[DFT-r2SCAN] D022 Pt3Ta in I4/mmm, (112) slab: work function φ = 5.16 eV
[DFT-r2SCAN] ordered Ta0.5Nb0.5Ni3 in P-6m2: volumetric mass density = 10.84 g/cm³, signed distance to the hull of all other phases (positive above) = 18 meV per atom, cohesive energy Ec = 5.56 eV/atom, density of states at the Fermi level = 0.54 per eV per atom
[DFT-r2SCAN] CoFe5PdV in P4/mmm: bulk elastic modulus = 170 GPa
[learned potential, on a structure that it relaxed and DFT didn't] AsCoGe in P21/c, (011) slab, slab: large: MLIP adsorption energy of H (MLIP-relaxed structure, no DFT relaxation) = -0.07 eV, MLIP adsorption energy of S (MLIP-relaxed structure, no DFT relaxation) = -1.02 eV, adsorption energy of H relative to that of S from a machine-learned potential, on a structure relaxed with that potential rather than DFT = 0.94 eV
[DFT-r2SCAN] AlB4Cr4 in Immm: bulk elastic modulus = 243 GPa
[DFT-r2SCAN] GeLaNi in I41md, (112) slab: r2SCAN-calculated energy of nondissociative adsorption of CH4 = -0.18 eV
[DFT-r2SCAN] BiLa3Se3 in P213, neutral Se vacancy defect (VSe), Se-rich: formation energy E_f = 3.72 eV
[DFT-r2SCAN] PaVSiO7 in P213: bulk elastic modulus = 102 GPa
[r2SCAN+rVV10] CsTe2Zr in R-3m, (11-20) slab: specific surface energy = 0.36 J/m²
[r2SCAN+rVV10] Br4CdPb in I41/a: volumetric mass density = 5.67 g/cm³, signed distance to the hull of all other phases (positive above) = 44 meV per atom, cohesive energy Ec = 2.73 eV/atom
[DFT-r2SCAN] Li8Te12Th3Zr in P2, (021) slab (remark: perhaps lowered by a distortion): specific surface energy = 0.34 J/m²
[DFT-r2SCAN] WIr2 in P21/m: total magnetic moment per atom = 0.00 μ_B/atom
[HSE06+D3] Al2As2CaSi2 in R-3m: computed VBM–CBM gap = 0.63 eV
[DFT-r2SCAN] MgP4Si2Zn in I-4, (102) slab: specific surface energy = 0.94 J/m²
[DFT-HSE06] PaO2(OH)·3H2O in P-1: computed direct gap Eg^dir = 4.90 eV
[DFT-r2SCAN] RaBa3SrO(O2)4 in P4/nmm: volumetric mass density = 6.03 g/cm³, signed distance to the hull of all other phases (positive above) = 21 meV per atom, cohesive energy Ec = 4.66 eV/atom